We ran r2SCAN+D3(BJ) on demicheleite-(Cl) (BiSCl) (Pnma) (at 1.5 GPa) and found that its maximum first-shell bond length around sulfur is 2.694 angstrom and its ΔV/V_0 is -4.849 %. We ran GGA-PBEsol on Sr2SnS4 (Ama2, #40) (+2.4% (010) biaxial strain) and found that its maximum first-shell bond length around sulfur is 2.431 angstrom and its lattice strain Δd/d_0 of the (010) planes is -1.849 %. When BiSbS3 (Immm, #71) (under 6 GPa) is calculated with r2SCAN+D3(BJ), the maximum first-shell bond length around sulfur is 2.804 angstrom and the ΔV/V_0 is -9.939 %. We ran GGA-PBE on CuGaSSe (Pmm2) and found that its maximum first-shell bond length around sulfur is 2.377 angstrom. We ran PBE+D3(BJ) on TaMo3S5Se3 (Pm, #6) (under uniaxial strain of -1.5% in the [001] direction) and found that its maximum first-shell bond length around sulfur is 2.437 angstrom and its avg. transverse strain ε_T is 0.079 %. When Cr2TiS4 (C2/m, #12) (under uniaxial strain of +2% in the [001] direction) is calculated with GGA-PBEsol, the maximum first-shell bond length around sulfur is 2.456 angstrom and the avg. transverse strain ε_T is -0.472 %. We ran PBE+D3(BJ) on SnSSe (Cm) (+0.8% biaxial strain in the (001) plane) and found that its maximum first-shell bond length around sulfur is 2.628 angstrom and its lattice strain Δd/d_0 of the (001) planes is -0.855 %. We ran GGA-PBEsol on SnS (tin monosulfide) (Pnma, #62) (-3% (100) biaxial strain) and found that its maximum first-shell bond length around sulfur is 2.680 angstrom and its lattice strain Δd/d_0 of the (100) planes is 2.127 %. We ran GGA-PBEsol on AlTaS4 (Cmmm) (+2% uniaxial strain along [100]) and found that its maximum first-shell bond length around sulfur is 2.532 angstrom and its avg. transverse strain ε_T is -0.272 %. When MoReS4 (C2/m) (+2% uniaxial strain along [001]) is calculated with r2SCAN+D3(BJ), the maximum first-shell bond length around sulfur is 2.467 angstrom and the avg. transverse strain ε_T is -0.416 %. We ran PBE+D3(BJ) on ZrSn3S8 (C2/m, #12) (under uniaxial strain of +1% in the [010] direction) and found that its maximum first-shell bond length around sulfur is 2.622 angstrom and its avg. transverse strain ε_T is -0.266 %. We ran PBE+D3(BJ) on SiS2 (silicon disulfide) (P2_1/c, #14) (+1.5% (100) biaxial strain) and found that its maximum first-shell bond length around sulfur is 2.151 angstrom and its lattice strain Δd/d_0 of the (100) planes is -0.620 %. When MoReS2Te2 (Imm2, #44) (+1.5% (001) biaxial strain) is calculated with GGA-PBE, the maximum first-shell bond length around sulfur is 2.358 angstrom and the lattice strain Δd/d_0 of the (001) planes is -1.879 %. We ran GGA-PBE on Pb6SSe5 (C2/m, #12) (under 4 GPa) and found that its maximum first-shell bond length around sulfur is 2.968 angstrom and its ΔV/V_0 is -6.894 %. We ran r2SCAN+rVV10 on ordered GeS0.5Se0.5 (Pm, #6) (+1% (001) biaxial strain) and found that its maximum first-shell bond length around sulfur is 2.464 angstrom and its lattice strain Δd/d_0 of the (001) planes is -0.524 %. We ran GGA-PBE on SnPS3 (P21/c) (-0.75% biaxial strain in the (001) plane) and found that its maximum first-shell bond length around sulfur is 2.054 angstrom and its lattice strain Δd/d_0 of the (001) planes is 0.806 %.